First-principles data

Q: What does r2SCAN+rVV10 give for 180° domain wall on (010) in ferroelectric orthorhombic Pca2_1 HfO<sub>2</sub> with W substituted for Hf at the wall (opposite tetragonal-mode signs in the two domains, no polar-layer offset (locally Pbca), q = +2, defect at nonpolar parent coordinates (0, 0, 0), 106 Å² of DW per defect) (remark: not checked against measurements; uncorrected for its images' field, which can attract the wall)?
A: The binding energy to the wall (positive if they attract) is -0.008 eV and the size of its energy difference between the two domains is 0.000 eV.